Computed values

We ran r²SCAN on the Nb-Pt-Au compound Nb5Pt4Au in P4/mmm, #123 and found that its shortest Au–Au distance is 2.81 Å, its shortest Nb–Nb distance is 2.81 Å and its shortest Pt–Pt distance is 2.81 Å.

When MgPd5Al6 in Cmmm is calculated with r²SCAN, the CIE 1976 lightness is 75, the CIE a* is -2, the CIELAB b* is 1 and the colour coordinate C* (CIELAB) is 2.